At the r²SCAN level, palladium tin arsenide (Pd4SnAs) (Pnma) shows a cell volume per atom of 16.2 Å3/atom. According to r2SCAN, from the Fermi surface, Zr5Bi3S (P63/mcm) has a direction-averaged plasma frequency of 2.75 eV. At the HSE06 level, Sr2Ca2Dy2NiAl2O11 (C2/m) (remark: 4f levels left out) shows a theoretical smallest valence-to-conduction band separation at the same k-point of 3.57 eV. According to HSE06, Sb3BO6 (P21) (remark: without LO-TO splitting) has a highest-frequency Γ mode without LO–TO splitting of 1484 1/cm. According to r²SCAN, the (120) surface of BeGeP2 (Pna21) has a surface energy per unit area of 0.97 J m-2. At the HSE06 level, cesium bismuth antimonide (Cs2BiSb) (P212121) shows a theoretical smallest valence-to-conduction band separation at the same k-point of 0.86 eV and a theoretical energy gap including spin-orbit interaction of 0.71 eV. According to HSE06, TiS3 (P21/m) has an n-type Fermi surface complexity factor Nv*K* from HSE06 of 1.6, a HSE06 electron effective mass along the lightest direction of 0.37 m₀, a me* (HSE06, heaviest direction) of 2.95 m₀, a minimum same-k energy spacing from the lowest conduction band to the next near the conduction band minimum in HSE06 of 0.43 eV, an assured Fermi surface complexity factor for electrons from HSE06 of 1.6 and an assured electron density-of-states effective mass (HSE06) of 1.12 m₀. According to r²SCAN, TiPt2Zn (Fm-3m) has a ΔHf of -0.82 eV atom⁻¹. According to r²SCAN, intermetallic BaAu11Sn (C2/m) has a cell volume per atom of 20.3 Å3/atom. According to r2SCAN+U, the (11-20) surface of NiCr2O7 (P63/m) has a surface energy per unit area of 0.37 J m-2. According to r²SCAN, thulium tantalum boride (TmTa5B12) (P6/mmm) has an ω_log (r2SCAN) of 28.6 meV, an intrinsic London penetration depth calculated with r²SCAN of 39 nm, a clean-limit coherence length (r2SCAN) of 313 nm, a superconducting gap variation over the Fermi surface (r2SCAN) of 58 % and a λep⟨(ħω)²⟩ with the r²SCAN functional of 1163 meV². At the r2SCAN+U level, hafnium vanadium oxide (Hf2V2O9) (Cmce) (temperature: 300) shows a c-axis lattice thermal conductivity at 300 K from the Boltzmann transport equation with r2SCAN+U of 2.92 W m-1 K-1. At the HSE06 level, sodium magnesium bismuth selenide (NaMg2BiSe) (P21/c) shows a theoretical smallest valence-to-conduction band separation at the same k-point of 1.77 eV. At the r²SCAN level, LaMg5Sb9Se9S11 (Cm) shows a bulk modulus of 16 GPa. According to r2SCAN+rVV10, the (101) face of indium zirconium selenide (In2ZrSe3) (P21/m) has a surface energy per unit area of 0.34 J m-2. At the HSE06+D3 level, GeSi2 (R-3) shows a cell volume per atom of 19.8 Å3/atom.